Compound & System & Theory & Remark & Y 3d XPS chemical shift vs. the equivalent site in the defect-free crystal [eV] & ΔE$_{B}$(Y 3d) relative to the perfect-crystal Y site average [eV] \\
\hline
cubic Y$_{2}$O$_{3}$ & Cl substituting for O, charge +1, atom: Y with 5 O at 2.16 to 2.29 Å and 1 Cl at 2.76 Å, 2.8 Å from the defect & PBEsol ΔSCF on r2SCAN geometries & such values missed their lab check, which had only other elements & 0.52 & 0.50 \\